Simulation summary

compound, space group, method, calculated energy band gap [eV]
Mo₂NiW₃, Amm2, DFT (PBEsol), 0.00